When rhombohedral Ga₈NAs₇ [No. 146] is calculated with DFT-r2SCAN, the a-axis lattice constant is 9.578 Å and the lattice parameter c is 11.83 Å. We ran DFT-PBEsol on monoclinic Mg₂La₃C [No. 10] and found that its a-axis lattice constant is 5.340 Å, its lattice parameter b is 3.556 Å, its lattice parameter c is 8.929 Å, its crystal density is 4.898 g cm⁻³, its mean nearest-neighbour (NN) spacing is 2.757 Å and its average distance from C to its 6 nearest neighbors is 2.586 Å. When Al substituting for Ni (next to 4 Co, 4 Ir and 4 Ni) in MoIrCo3Ni3 [P-4m2] (1 in 12) is calculated with DFT-PBEsol, the a-axis lattice constant is 3.573 Å, the lattice parameter c is 7.157 Å, the mean distance between the dopant and its 12 nearest neighbours is 2.565 Å and the volumetric strain based on volume per atom is 0.839 %. When LaFe2AlO6 [Imm2] is calculated with DFT-r2SCAN, the a-axis lattice constant is 5.664 Å, the lattice parameter b is 7.493 Å, the lattice parameter c is 5.180 Å, the crystal density is 5.643 g cm⁻³, the mean nearest-neighbour (NN) spacing is 1.942 Å and the shortest interatomic contact is 1.847 Å.